When the band of the symmetric Si-C stretch of CH3 bonded to Si (one mode per cell) at the reacting site after the step O-H* + SiMe3(NMe2) → O-SiMe3* + HNMe2 on low-cristobalite SiO2(101) (single-silanol coverage: 4.9 nm⁻²) (1.6 nm² per periodic cell) is calculated with HSE06-D3(BJ) (remark: the product may have lower forms), the mean length of the bonds involved in the stretch is 1.862 Å.
When the reactant complex of the gas-phase oxidative addition Ru(PhEt) + SiHCl3 → RuH(SiCl3)(PhEt) (triplet; PhEt: ethylbenzene) is calculated with ωB97X-V, the distance between the Si and H atoms whose bond is broken in the reaction is 1.47 Å, the bond order (Mayer) of the Si–H bond broken on going from reactants to products is 0.94, the Ru–Si distance (bond formed in the reaction) is 5.36 Å, the bond order (Mayer) of the Ru–Si bond formed on going from reactants to products is 0.00, the Ru–H distance (bond formed in the reaction) is 4.29 Å and the bond order (Mayer) of the Ru–H bond formed on going from reactants to products is 0.00.
When Mn at the Σ13 (31-40)[0001] symmetric tilt grain boundary in hcp Ru (substituting for Ru 0.9 Å from the boundary plane, one solute atom per 0.83 nm²) is calculated with r²SCAN (remark: this method missed its lab check), the solute binding energy relative to a substitutional site in bulk Ru, negative if bound is -0.38 eV.
When K impurity in Ti (P63/mmc) is calculated with RPBE on r²SCAN geometries (remark: the same calculation in r2SCAN missed its lab check on differences between solutes; this route is in doubt), the activation energy for vacancy-mediated diffusion at equilibrium, referenced to the most stable site is 2.23 eV.
We ran RPBE at r²SCAN's lattice on the C–La complex (CAl–LaAl) in sapphire (Al2O3) (charge -1, C1 symmetry, local vibrational mode: the highest of 2) (remark: its lab check passed, but had no case like this) and found that its harmonic vibrational wavenumber is 1082 1/cm.
We ran PBEsol ΔSCF on r²SCAN+rVV10 geometries on a Zr atom (in a molecule with no bond to the surface; bonded to 3 N and 5 C) of intact adsorbed ZrCp(NMe2)3 on β-Si3N4(0001) with 6.0 NH2 and 6.0 NH per nm² (coverage 0.67 per nm²) (remark: not checked against measurements; less sure for a transition metal in a compound) and found that its ΔBE Zr 3d5/2 vs. isolated ZrCp(NMe2)3 molecule (Zr bonded to 3 N and 5 C) is -0.59 eV.
We ran PBEsol on HSE06 geometries on the Al–Sc complex (AlZr–ScHf) in HfZrO4 (Pc) (polar orthorhombic phase, Hf and Zr in alternate (001) planes, charge -1, spin 1/2, about C1 symmetry, nucleus: Zr with 7 O at 2.03 to 2.31 Å, 4.72 Å from the atom with the most spin) (remark: this charge is never the stable one; the isotropic part lacks core polarization) and found that its ⁹¹Zr anisotropic hyperfine coupling constant b (A∥ = a + 2b) is -1.11 MHz.
We ran binary-encounter-Bethe (BEB) theory on G0W0 levels//ωB97X-D3(BJ) on gaseous AlH2(iPr) (name: dihydrido(isopropyl)aluminium) (remark: this method missed its lab check) and found that its σ_max (total electron-impact ionization) is 13.2 Å².
We ran harmonic transition-state theory on RPBE//rev-vdW-DF2 on the Hf(NH3)F4* fragmentation step giving HfF4* + NH3* on a HfN(100) slab with an Hf/N mixed termination and found that its 200 °C forward rate constant, log10(k/s⁻¹) is 4.1, its 300 °C forward rate constant, log10(k/s⁻¹) is 5.7, its 400 °C forward rate constant, log10(k/s⁻¹) is 6.8 and its base-10 logarithm of the per-site reverse rate constant in s⁻¹ at 300 °C and unit coverages is 6.6.
We ran ωB97M-V/C-PCM//B3LYP-D4 on acetic-acid-assisted hydrolysis of the Si-O bond in SiF3-OSiH3, a cluster model of SiO2, in aqueous solution (3 additional explicit H₂O, etchant at 1 mol L⁻¹, associative reaction path) (remark: this method missed its lab check) and found that its Gibbs free energy of the fourth transition state (Si-O bond cleavage) relative to the separated reactants at 25 °C is 36.8 kJ/mol and its free energy of the product complex with respect to the isolated reactants at 25 °C is 31.7 kJ/mol.
We ran r²SCAN on r²SCAN+rVV10 geometries on a surface O atom (bonded to 3 Mg, and to B of the adsorbate; 0.3 Å above the adsorbate-free surface's top heavy atom) beside intact adsorbed BCl3 on hydroxylated MgO(111), with 13.1 bridging OH per nm² (coverage 1.09 per nm²) (remark: a bond of the surface opens) and found that its O Bader charge (ground state) is -1.63 e and its Q_Bader of O (final state, incl. core-hole charge) is -0.93 e.
When lanthanum-doped tetragonal HfO2 (space group P42/nmc) with La on 6.25% of its cation sites and compensating vacancies on 1.56% of its O sites (in-plane lattice fixed to the polar phase's (111) plane at 0% biaxial strain, most stable orientation of this phase, one Hf30La2O63 special quasirandom structure) is calculated with r²SCAN+rVV10 (remark: this method missed its lab check; the tetragonal cell is distorted, and is tetragonal only on average), the total energy relative to the ferroelectric orthorhombic (Pca2_1) film is 30.9 meV per formula unit.
We ran HSE06 on r²SCAN geometries on an O atom (bonded to 1 In and 2 Ga; 2.88 Å from the defect) at an O vacancy holding two H (charge 0; as two H on metals; the missing O was bonded to 2 In and 2 Ga; nearest metals Ga at 1.8 Å, In at 2.3 Å, Ga at 2.5 Å, In at 2.6 Å and Ga at 3.5 Å) in non-crystalline In-Ga oxide of metal composition In:Ga = 3:1 (remark: such values missed their lab check; a learned potential made the glass) and found that its nuclear quadrupole coupling constant C_Q of ¹⁷O is 3.88 MHz.
When the reaction CH3N(CH2)CHCH* → CH3N(CH)CHCH* + H* on Co/Si-terminated CoSi2(110) is calculated with r²SCAN+rVV10//rev-vdW-DF2 (remark: not checked against measurements), the reaction energy for separately adsorbed reactants and products is -0.04 eV.
We ran ωB97M-V/SMD//B3LYP-D4 on the first intermediate in the aqueous cleavage of the Si-P bond of SiH2(OH)-PH2 (a cluster model of phosphorus-doped silicon) by water (helped by H3PO4) (3 further explicit waters, etchant at 1 mol/L, associative path; at this point: with the bond whole) and found that its WBI(Si–P_leaving) is 0.78, its charge of the central Si in Knizia's intrinsic atomic orbital scheme is 1.09 e and its q_IAO(leaving P) is 0.41 e.
When the reaction HCOOH* → COOH* + H* on Rh(111) precovered with 3.0 PF3 per nm² (1.01 nm² cell) is calculated with rev-vdW-DF2, the TS C···H distance (bond cleavage) is 1.17 Å, the absolute value of the transition-state imaginary frequency, frozen slab is 105 1/cm, the total net Bader charge of the adsorbed species in the TS geometry is -0.16 e and the ZPVE correction to the forward barrier height is -0.06 eV.
We ran HSE06 on an O vacancy with added H near the interface of amorphous HfO2 on amorphous Al2O3 (1.9 Å into the amorphous HfO2 from interface 1) (remark: one site in one model; a metastable level; the passivant doesn't stay bonded at the defect; a nearby site is lower; a lower state of another sort isn't counted; includes a wider rearrangement of the stack; its depth differs with its charge; this method missed its lab check) and found that its trap energy ET − EV for the +3/+2 transition, with respect to the a-HfO2 valence band is 4.87 eV and its trap energy ET − EV for the +2/+1 transition, with respect to the a-HfO2 valence band is 0.85 eV.
We ran RPBE on r²SCAN geometries on dissolved Nb in Re (P63/mmc) (remark: the same calculation in r2SCAN missed its lab check on differences between solutes) and found that its activation energy for vacancy-mediated diffusion at equilibrium, referenced to the most stable site is 4.41 eV.
We ran r²SCAN on InAs:Hf (F-43m, N_Hf = 5.6×10²⁰ cm⁻³, 3.12% of In sites) (periodic doping with neutral atoms, cell held at the pristine r2SCAN+rVV10 size and shape) (remark: not checked against measurements; rough, as the carriers share unlike valleys) and found that its mean linear strain ε_lin if the fixed-cell constraint were released is 0.118 %, its linear lattice dilation per unit dopant density is 2.13 Å³ and its calculated band gap change due to dopant-induced lattice strain alone is -0.019 eV.
We ran HSE06 on a gallium vacancy near the interface of SiO2 with the two polar faces of GaN (6.0 Å into the GaN from interface 1 (Ga-face (0001) GaN against SiO2), site bonded to 4 N) (remark: one site in one model; this method missed its lab check) and found that its defect transition level (0/-1) above EV of GaN is 1.40 eV, its (0/-1) charge transition level below the CBM of GaN is 1.81 eV, its trap energy ET − EV for the 0/-1 transition, with respect to the a-SiO2 valence band is 2.42 eV and its trap depth below the conduction band of amorphous SiO2, 0/-1 transition is 5.06 eV.
We ran RPBE//rev-vdW-DF2 on the decomposition of CCCHCCC* to CCHCC* + C2* on the (110) face of IrAl terminated by both aluminum and iridium and carrying 15.6 Al adatoms per square nanometer (slab cell with a surface area of 1.02 nm²) (remark: the surface itself rearranges; an adsorbed state may be short-lived; the barrier may be too high, as the path starts above the reactants' lowest state) and found that its forward activation barrier from the adsorbed reactant is 2.00 eV and its ETS − E(separately adsorbed products) is 1.58 eV.
We ran HISS on an O vacancy near the interface of Hf0.5Zr0.5O2/SiO2 on Si(001) (2.2 Å into the amorphous SiO2 from interface 4, the lower (001) face of Si against SiO2, at a site bonded to 2 Si) (remark: one site in one model; a nearby site is lower; a lower state of another sort isn't counted; the same calculation in HSE06 missed its lab check) and found that its U_eff (q = +1) is 0.46 eV.
When the Ca–vacancy complex (CaGa–VGa) in hexagonal GaN (total magnetic moment 2 μB for q = -2 and 1 μB for q = -3) is calculated with r²SCAN (remark: one charge is never the lowest (negative U); the pair isn't bound at some charges; such energies were too low in their lab check), the vertical photoluminescence energy for electron capture at charge -2 is 0.35 eV, the Franck-Condon photoionization energy for electron release from charge -3 is 1.12 eV, the vertical transition energy for radiative hole capture, initial charge state -3 is 1.25 eV and the vertical photoionisation energy for hole release from charge state -2 is 2.01 eV.
When the reaction Al(N(CH3)2)I* → AlI* + N(CH3)2* on Al/Cu-terminated η2-CuAl(001) (axes b < c < a) is calculated with harmonic transition-state theory on optB88-vdW//rev-vdW-DF2 (remark: the same calculation in rev-vdW-DF2 missed its lab check on barriers; a lower path, on which other bonds change too, may exist), the 200 °C forward rate constant, log10(k/s⁻¹) is 1.8, the 300 °C forward rate constant, log10(k/s⁻¹) is 3.9, the 400 °C forward rate constant, log10(k/s⁻¹) is 5.4 and the base-10 logarithm of the per-site reverse rate constant in s⁻¹ at 300 °C and unit coverages is 7.5.